First-principles data

Within HISS, Ta$_3$Mn$_3$Ir$_3$Al$_2$Tl (Imm2) (-1.5% biaxial strain in the (001) plane) is found to have a theoretical bandgap of 1.32 eV.
Within r2SCAN+D3(BJ)-ATM, Au3SF2 (Immm) (+1.6% uniaxial strain along [100]) is found to have a theoretical bandgap of 0.00 eV.
Within HSE, PbB$_2$GeO$_6$ (R-3) is found to have a theoretical bandgap of 5.51 eV.
Within r²SCAN, Li2ScO6I (R-3) (at 8 GPa) is found to have a theoretical bandgap of 3.65 eV.
Within SCAN+rVV10, PbSn$_4$S$_5$ (R-3m) is found to have a theoretical bandgap of 0.00 eV.
KTaO3 (Pm-3m) (+2.4% uniaxial strain along [001], other dimensions held) was studied in PBEsol0, where its theoretical bandgap equals 4.13 eV. Measurements on unstrained KTaO3 (Pm-3m) find a band gap of 3.4 eV.
Within HSE, Rb2TeS2 (Cmc21) is found to have a theoretical bandgap of 1.96 eV.
NiAg$_2$Sn$_2$ (P-6m2) (on the lattice of NiCu2Sn2) was studied in GGA-PBEsol, where its theoretical bandgap equals 0.00 eV.
Sn$_2$Te$_2$Se (C2/m) was studied in HSE, where its theoretical bandgap equals 0.00 eV.
Within PBEsol+D3(BJ), KH$_2$N (P2$_1$/m) is found to have a theoretical bandgap of 2.23 eV.
Sr$_2$CdPAs (P2$_1$/m) was studied in HSE (remark: doubtful: a reported test of magnetic order or of stability may not show what is said of it), where its theoretical bandgap equals 1.43 eV.
Within HSE12, Ti$_4$C$_3$ (R3m) (on the lattice of Mo4C3) is found to have a theoretical bandgap of 0.00 eV.